{"formula": "SiGe", "sg": "P-6m2", "xc": "MACE-MPA-0 (machine-learned potential)", "average volume per atom [A^3/atom]": 21.8}
{"formula": "Ga2FeCe", "sg": "Cmcm", "xc": "GGA-PBEsol", "average volume per atom [A^3/atom]": 17.5}
{"formula": "Fe3RuTi4", "sg": "P4/mmm", "xc": "GGA-PBEsol", "average volume per atom [A^3/atom]": 12.8}
{"formula": "RuCoPbO6", "sg": "P-31c", "xc": "r²SCAN", "average volume per atom [A^3/atom]": 12.0}